DFT results

Compound  Symmetry  Case  Method  Remark  Isotropic ⁷³Ge hyperfine constant [MHz]  ⁷³Ge axial hyperfine parameter b (defined by A∥ = a + 2b) [MHz]
diamond-cubic germanium  -  substitutional vanadium, at the measured lattice, charge -1, spin 1, about Td symmetry, nucleus: Ge with 4 Ge at 2.44 to 2.45 Å, 6.19 Å from the atom with the most spin, mean of 12 alike  HSE06  the isotropic part lacks core polarization  1.42  0.12
rutile GeO2  P42/mnm  Fe on Ge's site, charge 0, spin 1, about D2h symmetry, nucleus: Ge with 6 O at 1.87 to 1.91 Å, 2.86 Å from the atom with the most spin, mean of 2 alike  DD-PBE0 on HSE06 geometries  the isotropic part lacks core polarization  1.20  -0.11